Simulation summary

formula; space group; case; experiment; method; result
RbKHfO₂(O₂); Pca2₁, No. 29; -; -; r2SCAN meta-GGA; "density 5.10 g/cm³; energy above competing phases 41 meV/atom; cohesive energy 5.10 eV/atom"
MoB₂O₄; I4̄2d, No. 122; -; -; r²SCAN+U; "density 4.28 g/cm³; energy above competing phases 82 meV/atom"
Co4Ni5Zn; Cmmm; -; -; r2SCAN meta-GGA; "density 9.13 g/cm³; cohesive energy 4.41 eV/atom; states at Fermi level 0.648 per eV per atom"
aluminium nitride (AlN); -; -; density 3.3 g/cm³ (ceramic, AlN > 97%), cohesive energy 5.835 eV per atom (wurtzite); r2SCAN meta-GGA; "density 3.27 g/cm³; energy above competing phases -1623 meV/atom; cohesive energy 5.82 eV/atom"
Ba₂CaMoO₆; I4/m, No. 87; -; -; r²SCAN+rVV10; "density 5.76 g/cm³; energy above competing phases -52 meV/atom; cohesive energy 5.98 eV/atom"
Sr₁₆AcBi₇Sc₇PaO₄₈; P1̄, No. 2; -; -; HSE06 hybrid DFT; "density 6.48 g/cm³; energy above competing phases 20 meV/atom"
Hf₆Cd₄Tl₂N₃; C2/m, No. 12; -; -; r2SCAN meta-GGA; "density 12.21 g/cm³; energy above competing phases 42 meV/atom; cohesive energy 4.86 eV/atom; states at Fermi level 0.38 per eV per atom"
La4CuSb4; I-42m; -; -; r2SCAN meta-GGA; "density 6.40 g/cm³; energy above competing phases 41 meV/atom; cohesive energy 4.63 eV/atom; states at Fermi level 0.27 per eV per atom"
CaPd2Sn; P63/mmc; -; -; r2SCAN meta-GGA; "density 7.47 g/cm³; energy above competing phases 17 meV/atom; cohesive energy 4.12 eV/atom; states at Fermi level 0.53 per eV per atom"
K₂BiPaO₆; Pm3̄m, No. 221; -; -; r2SCAN meta-GGA; "density 6.55 g/cm³; energy above competing phases 36 meV/atom; cohesive energy 5.03 eV/atom"
Cu₂S₃; P3̄m1, No. 164; -; -; r2SCAN meta-GGA; "density 4.54 g/cm³; energy above competing phases 122 meV/atom; cohesive energy 3.44 eV/atom; states at Fermi level 0.51 per eV per atom"
CuPtO₂; Pmmm, No. 47; -; -; r2SCAN meta-GGA; "density 10.13 g/cm³; energy above competing phases 62 meV/atom; cohesive energy 4.42 eV/atom; states at Fermi level 0.35 per eV per atom"
CuIn₁₁W₁₂O₄₈; Cm, No. 8; -; -; r²SCAN+U; "density 8.24 g/cm³; energy above competing phases 23 meV/atom"
WMoTe4; P-6m2; -; -; r²SCAN+rVV10; "density 8.52 g/cm³; energy above competing phases 15 meV/atom; cohesive energy 4.26 eV/atom"
tetra-auricupride (CuAu); -; -; CuAu (tetra-auricupride, P4/mmm): density 15.03 g/cm³; r2SCAN meta-GGA; "density 14.89 g/cm³; energy above competing phases -7 meV/atom; cohesive energy 3.71 eV/atom; states at Fermi level 0.28 per eV per atom"
Mg₂Sc₄Te₇Se; R3m, No. 160; no spin; -; r²SCAN+rVV10; "density 4.68 g/cm³; cohesive energy 4.26 eV/atom"
Pb₂U₃O₁₁; Cm, No. 8; -; -; r2SCAN meta-GGA; "density 8.36 g/cm³; energy above competing phases -5 meV/atom; cohesive energy 6.15 eV/atom"
La₃Ga₃Al₂O₁₂; Ia3̄d, No. 230; -; -; r2SCAN meta-GGA; "density 5.88 g/cm³; energy above competing phases 28 meV/atom; cohesive energy 6.12 eV/atom"
Ca₇Ga₁₆CrSe₁₆S₁₆; P2, No. 3; -; -; r²SCANh; "density 4.00 g/cm³; energy above competing phases 42 meV/atom"
Zr8Ge8Sb2AsTe5; Cmm2; -; -; DFT (PBEsol); "density 7.62 g/cm³; energy above competing phases 1 meV/atom; states at Fermi level 0.24 per eV per atom"
Y₂Se₂S; Pnma, No. 62; -; -; r²SCAN+rVV10; "density 5.23 g/cm³; energy above competing phases 19 meV/atom; cohesive energy 5.69 eV/atom"
VW₄Bi; P4/nmm, No. 129; -; -; r2SCAN meta-GGA; "density 15.23 g/cm³; energy above competing phases 98 meV/atom; cohesive energy 6.44 eV/atom; states at Fermi level 0.41 per eV per atom"
TiV₂Te₃; P6₃22, No. 182; -; -; r²SCAN+D4; "density 6.39 g/cm³; energy above competing phases 38 meV/atom; states at Fermi level 0.07 per eV per atom"
BIT (Bi₄Ti₃O₁₂); Pc, No. 7; -; Bi4Ti3O12 (phase not stated): density 7.8 g/cm³ (single crystal, pycnometric); r2SCAN meta-GGA; "density 7.94 g/cm³; energy above competing phases -17 meV/atom; cohesive energy 5.30 eV/atom"